First-principles data

Calculations on rhombohedral MgZn₂GaN₃ (R3m, no. 160) with r²SCAN yield a ΔEf of -0.4 eV/atom.

With r²SCAN, we obtain for orthorhombic BaHfAl (Pmmn, no. 59) a ΔEf of -0.3 eV/atom.

Calculations on rhombohedral HfZr₂C (R3̄m, no. 166) with r²SCAN yield a ΔEf of -0.5 eV/atom.

Calculations on ScSnSbS5 (P21/m) with r2SCAN+rVV10 yield a ΔEf of -0.9 eV/atom.

With r2SCANh, we obtain for hexagonal Rb₂Ba₃Fe₄WO₁₃ (P6₃mc, no. 186) a ΔEf of -2.3 eV/atom.

Calculations on tetragonal FeScAlVN₄ (P4mm, no. 99) with r²SCAN yield a ΔEf of -1.1 eV/atom.

Calculations on tetragonal tetrairon mononitride (P4̄m2, no. 115) with r²SCAN yield a ΔEf of 0.1 eV/atom. In the lab, Fe4N (Pm-3m) shows a formation enthalpy of -2.55 kcal/mol, or -0.0221 eV/atom (298 K).

With optB86b-vdW, we obtain for orthorhombic carbon dioxide (P2₁2₁2₁, no. 19) a ΔEf of -1.1 eV/atom.